When HgCd₅S₃Se₃ [P3m1, no. 156] is calculated with PET-OMat-S+D3(BJ) (machine-learned potential), the modulus of rigidity (Hill average) is 14.55 GPa, the isotropic Young's modulus in the Voigt–Reuss–Hill (VRH) scheme is 40.01 GPa, the elastic stiffness coefficient c11 is 77.64 GPa, the elastic stiffness coefficient c12 is 42.94 GPa, the elastic stiffness coefficient c13 is 38.54 GPa and the elastic stiffness coefficient c33 is 83.44 GPa.
We ran PET-OMAD-S (machine-learned potential) on ZrP [Fm-3m] and found that its modulus of rigidity (Hill average) is 59.21 GPa, its isotropic Young's modulus in the Voigt–Reuss–Hill (VRH) scheme is 155.5 GPa, its elastic stiffness coefficient c11 is 332.3 GPa, its elastic stiffness coefficient c12 is 41.66 GPa, its elastic stiffness coefficient c44 is 29.12 GPa and its highest Gamma-point phonon wavenumber of the calculated cell is 347.6 cm⁻¹.
When LaIn2SbTe6 [Pm] is calculated with rVV10, the modulus of rigidity (Hill average) is 10.00 GPa, the isotropic Young's modulus in the Voigt–Reuss–Hill (VRH) scheme is 26.93 GPa, the Poisson's ratio (Voigt–Reuss–Hill average) is 0.346 and the hole conductivity effective mass (directional harmonic mean) is 0.438 mₑ.
We ran PET-OMAD-S (machine-learned potential) on MoV₂TaC₄ [Pmm2, no. 25] and found that its modulus of rigidity (Hill average) is 160.7 GPa, its isotropic Young's modulus in the Voigt–Reuss–Hill (VRH) scheme is 408.9 GPa, its Poisson's ratio (Voigt–Reuss–Hill average) is 0.272, its vL (polycrystal) is 7.504 km s⁻¹, its polycrystalline transverse sound velocity is 4.198 km s⁻¹ and its Debye temperature ΘD from the average sound velocity is 652.0 K.
We ran PET-OMat-S (machine-learned potential) on RuNi₃Al₄ [Im3̄m, no. 229] and found that its modulus of rigidity (Hill average) is 79.45 GPa, its isotropic Young's modulus in the Voigt–Reuss–Hill (VRH) scheme is 206.4 GPa, its elastic stiffness coefficient c11 is 227.6 GPa, its elastic stiffness coefficient c12 is 143.3 GPa, its elastic stiffness coefficient c44 is 121.3 GPa and its Poisson's ratio (Voigt–Reuss–Hill average) is 0.299.
When HfSi₃CGe₃ [Pmm2, no. 25] is calculated with MACE-MPA-0 (machine-learned potential), the modulus of rigidity (Hill average) is 21.03 GPa, the isotropic Young's modulus in the Voigt–Reuss–Hill (VRH) scheme is 58.23 GPa, the Poisson's ratio (Voigt–Reuss–Hill average) is 0.384, the vL (polycrystal) is 4.634 km s⁻¹, the polycrystalline transverse sound velocity is 2.010 km s⁻¹ and the Debye temperature ΘD from the average sound velocity is 250.5 K.
We ran MACE-MPA-0 (machine-learned potential) on Ag₂P₂O₇ [C2/m, no. 12] and found that its modulus of rigidity (Hill average) is 22.51 GPa, its isotropic Young's modulus in the Voigt–Reuss–Hill (VRH) scheme is 57.69 GPa, its Poisson's ratio (Voigt–Reuss–Hill average) is 0.281, its vL (polycrystal) is 4.159 km s⁻¹, its polycrystalline transverse sound velocity is 2.294 km s⁻¹ and its Debye temperature ΘD from the average sound velocity is 317.7 K.
When BaPb₂SrO₄ [P4/mmm, no. 123] is calculated with SevenNet-l3i5 (machine-learned potential), the modulus of rigidity (Hill average) is 37.45 GPa, the isotropic Young's modulus in the Voigt–Reuss–Hill (VRH) scheme is 95.97 GPa, the highest Gamma-point phonon wavenumber of the calculated cell is 280.1 cm⁻¹, the Poisson's ratio (Voigt–Reuss–Hill average) is 0.281, the vL (polycrystal) is 4.012 km s⁻¹ and the polycrystalline transverse sound velocity is 2.214 km s⁻¹.
We ran GAM on Mg₂CdBN₃ [P6₃/mmc, no. 194] and found that its modulus of rigidity (Hill average) is 33.41 GPa, its isotropic Young's modulus in the Voigt–Reuss–Hill (VRH) scheme is 89.09 GPa, its elastic stiffness coefficient c11 is 131.1 GPa, its elastic stiffness coefficient c12 is 81.75 GPa, its elastic stiffness coefficient c13 is 41.60 GPa and its elastic stiffness coefficient c33 is 212.8 GPa.
We ran PET-OMat-S (machine-learned potential) on Pt₉Al₂In [P3̄m1, no. 164] and found that its modulus of rigidity (Hill average) is 65.60 GPa, its isotropic Young's modulus in the Voigt–Reuss–Hill (VRH) scheme is 177.6 GPa, its elastic stiffness coefficient c11 is 301.2 GPa, its elastic stiffness coefficient c12 is 155.8 GPa, its elastic stiffness coefficient c13 is 145.6 GPa and its elastic stiffness coefficient c33 is 320.3 GPa.
When V₄C₃ [Cmmm, no. 65] is calculated with GFN1-xTB (tight binding), the modulus of rigidity (Hill average) is 81.89 GPa, the isotropic Young's modulus in the Voigt–Reuss–Hill (VRH) scheme is 211.8 GPa, the Poisson's ratio (Voigt–Reuss–Hill average) is 0.293, the vL (polycrystal) is 6.918 km s⁻¹, the polycrystalline transverse sound velocity is 3.741 km s⁻¹ and the Debye temperature ΘD from the average sound velocity is 582.4 K.
When Cd₂InPN₄ [Pmn2₁, no. 31] is calculated with PBEsol, the modulus of rigidity (Hill average) is 60.35 GPa, the isotropic Young's modulus in the Voigt–Reuss–Hill (VRH) scheme is 159.8 GPa, the highest Gamma-point phonon wavenumber of the calculated cell is 889.7 cm⁻¹, the Poisson's ratio (Voigt–Reuss–Hill average) is 0.324, the vL (polycrystal) is 5.894 km s⁻¹ and the polycrystalline transverse sound velocity is 3.006 km s⁻¹.
When MnCo₇ [Fm3̄m, no. 225] is calculated with MEAM (force field), the modulus of rigidity (Hill average) is 80.26 GPa, the isotropic Young's modulus in the Voigt–Reuss–Hill (VRH) scheme is 211.5 GPa, the elastic stiffness coefficient c11 is 271.3 GPa, the elastic stiffness coefficient c12 is 153.9 GPa, the elastic stiffness coefficient c44 is 98.99 GPa and the Poisson's ratio (Voigt–Reuss–Hill average) is 0.317.
We ran PBEsol on K₂NbSbO₆ [Fm3̄m, no. 225] and found that its modulus of rigidity (Hill average) is 120.0 GPa, its isotropic Young's modulus in the Voigt–Reuss–Hill (VRH) scheme is 294.3 GPa, its elastic stiffness coefficient c11 is 395.5 GPa, its elastic stiffness coefficient c12 is 70.96 GPa and its elastic stiffness coefficient c44 is 97.90 GPa.
We ran PET-OMAD-S (machine-learned potential) on Al₇P₄Sb₃ [R3m, no. 160] and found that its modulus of rigidity (Hill average) is 31.73 GPa, its isotropic Young's modulus in the Voigt–Reuss–Hill (VRH) scheme is 81.99 GPa, its elastic stiffness coefficient c11 is 109.1 GPa, its elastic stiffness coefficient c12 is 43.95 GPa, its elastic stiffness coefficient c13 is 38.74 GPa and its elastic stiffness coefficient c33 is 131.2 GPa.
When HfZrSn2O8 [Immm] is calculated with MACE-MPA-0 (machine-learned potential), the modulus of rigidity (Hill average) is 89.02 GPa, the isotropic Young's modulus in the Voigt–Reuss–Hill (VRH) scheme is 230.2 GPa, the highest Gamma-point phonon wavenumber of the calculated cell is 720.9 cm⁻¹, the HfSnO₄–ZrSnO₄ mixing energy (Cmmm endmembers as reference) is 0.484 meV/atom, the Poisson's ratio (Voigt–Reuss–Hill average) is 0.293 and the vL (polycrystal) is 6.676 km s⁻¹.
When Zr2Pt2GeSi [R3m] is calculated with SevenNet-0 (machine-learned potential), the modulus of rigidity (Hill average) is 20.29 GPa, the isotropic Young's modulus in the Voigt–Reuss–Hill (VRH) scheme is 58.14 GPa, the elastic stiffness coefficient c11 is 171.0 GPa, the elastic stiffness coefficient c12 is 131.2 GPa, the elastic stiffness coefficient c13 is 129.9 GPa and the elastic stiffness coefficient c33 is 172.3 GPa.
We ran Stillinger-Weber (force field) on HgZn4Te5 [P3m1] and found that its modulus of rigidity (Hill average) is 18.73 GPa, its isotropic Young's modulus in the Voigt–Reuss–Hill (VRH) scheme is 49.92 GPa, its elastic stiffness coefficient c11 is 78.41 GPa, its elastic stiffness coefficient c12 is 38.25 GPa, its elastic stiffness coefficient c13 is 34.44 GPa and its elastic stiffness coefficient c33 is 76.09 GPa.
We ran PET-OMat-S (machine-learned potential) on TiTaNb2N4 [P4mm] and found that its modulus of rigidity (Hill average) is 117.3 GPa, its isotropic Young's modulus in the Voigt–Reuss–Hill (VRH) scheme is 309.9 GPa, its elastic stiffness coefficient c11 is 473.2 GPa, its elastic stiffness coefficient c12 is 284.5 GPa, its elastic stiffness coefficient c13 is 161.3 GPa and its elastic stiffness coefficient c33 is 456.7 GPa.
When Sr₂SnPbO₆ [Cm, no. 8] is calculated with PBEsol, the modulus of rigidity (Hill average) is 29.04 GPa, the isotropic Young's modulus in the Voigt–Reuss–Hill (VRH) scheme is 79.50 GPa, the highest Gamma-point phonon wavenumber of the calculated cell is 639.0 cm⁻¹, the SrSnO₃–SrPbO₃ mixing energy (C2/m endmembers as reference) is 2.322 meV/atom, the Poisson's ratio (Voigt–Reuss–Hill average) is 0.369 and the vL (polycrystal) is 4.689 km s⁻¹.
We ran PBEsol on Hg₄SSe₂Te [P3m1, no. 156] and found that its modulus of rigidity (Hill average) is 13.46 GPa, its isotropic Young's modulus in the Voigt–Reuss–Hill (VRH) scheme is 37.02 GPa, its elastic stiffness coefficient c11 is 67.80 GPa, its elastic stiffness coefficient c12 is 43.09 GPa, its elastic stiffness coefficient c13 is 35.14 GPa and its elastic stiffness coefficient c33 is 81.39 GPa.
When Zr2CB [P4mm] is calculated with SevenNet-l3i5 (machine-learned potential), the modulus of rigidity (Hill average) is 122.7 GPa, the isotropic Young's modulus in the Voigt–Reuss–Hill (VRH) scheme is 306.7 GPa, the elastic stiffness coefficient c11 is 358.1 GPa, the elastic stiffness coefficient c12 is 174.1 GPa, the elastic stiffness coefficient c13 is 67.81 GPa and the elastic stiffness coefficient c33 is 502.0 GPa.
When MgSc₂Se [R3̄m, no. 166] is calculated with MACE-MPA-0 (machine-learned potential), the modulus of rigidity (Hill average) is 26.30 GPa, the isotropic Young's modulus in the Voigt–Reuss–Hill (VRH) scheme is 67.58 GPa, the elastic stiffness coefficient c11 is 84.08 GPa, the elastic stiffness coefficient c12 is 25.01 GPa, the elastic stiffness coefficient c13 is 40.11 GPa and the elastic stiffness coefficient c33 is 98.60 GPa.
When In5P4As [Imm2] is calculated with GFN1-xTB (tight binding), the modulus of rigidity (Hill average) is 22.87 GPa, the isotropic Young's modulus in the Voigt–Reuss–Hill (VRH) scheme is 61.36 GPa, the Poisson's ratio (Voigt–Reuss–Hill average) is 0.342, the empirical Vickers hardness estimate is 3.454 GPa, the vL (polycrystal) is 4.459 km s⁻¹ and the polycrystalline transverse sound velocity is 2.188 km s⁻¹.